| crystal | case | method | remark | O K-edge XAS onset shift vs. the same atom in the defect-free structure [eV] | shift in the center of gravity of the O K-edge absorption relative to the same atom without the defect [eV] |
|---|---|---|---|---|---|
| amorphous InGaZnO4 (cooled at 3 K/ps) | O atom (neighbours Ga at 1.94 Å (which has 5 O), Zn at 2.01 Å (4 O), In at 2.06 Å (4 O); 2.79 Å from the defect) at an O vacancy (charge 0; the missing O was bonded to 1 Ga and 2 Zn; nearest metals Ga at 1.4 Å, Zn at 1.8 Å, Zn at 1.9 Å, Ga at 2.9 Å and Ga at 3.0 Å) | LAK with a full core hole on r2SCAN geometries | such values missed their lab check; a learned potential made the glass | -0.84 | 0.28 |